Computed values

| compound | symmetry | system | method | substitution energy E_sub [eV] |
|---|---|---|---|---|
| SrAu2Ge2 | Cmme, No. 67 | Al dopant on a Ge site (Al_Ge) (4-fold site), 1-in-12 replacement | GGA-PBEsol | -0.4 |
| YRh2Ga2 | Cmme, No. 67 | Al dopant on a Ga site (Al_Ga) (4-fold site), 1-in-12 replacement | r²SCAN | -0.3 |
| ramsdellite TiO2 | Pnma | Te substituting for Ti, 1 in 16 | r2SCAN+rVV10 | 7.8 |
| K2H2AlOF5 | Cmcm, No. 63 | In dopant on an Al site (In_Al), 1-in-4 replacement | r²SCAN | 4.7 |